Computed values

Formula, Symmetry, System, Functional, Result
Y₂GeCl₂, #164, -, r²SCAN+rVV10, density 4.07 g/cm³; energy above competing phases -41 meV/atom; cohesive energy 5.04 eV/atom
antifluorite lithium sulfide, #225, "gap: HSE06, wavelength: 589, thickness: 500", DFT (r2SCAN), calculated Kane energy of the transition across the least direct gap 9.73 eV